First-principles data

Q: What does HSE06, on the structure from r2SCAN give for LuRb3Ge3O9 (P212121)?
A: The ion-clamped dielectric constant from the HSE06 hybrid functional is 2.62.